Simulation summary

MoPt3 [Pm-3m], +0.75% biaxial strain in the (001) plane
functional: PBEsol
D_calc: 18.63 g/cm^3
mean nearest-neighbor separation: 2.772 Å
minimum first-shell coordination distance d_min of Pt: 2.772 Å
distance from platinum to the furthest atom in its first coordination sphere: 2.794 Å
out-of-plane strain normal to (001): -0.871 %

LaAlHfO5 [C2/c]
functional: TASK
strong-absorption onset (α = 10 μm⁻¹): 6.426 eV
reflectivity at 589 nm: 9.010 %
n(589 nm): 1.858
imaginary refractive index (589 nm): 0.000
n(193 nm): 2.394
imaginary refractive index (193 nm): 0.145

Pt6HfGe4 [P-6m2]
functional: WC
E_form: -0.5 eV/atom

Rb2GeClBr5 [I4mm]
functional: HSE06
average volume per atom: 33 Å³/atom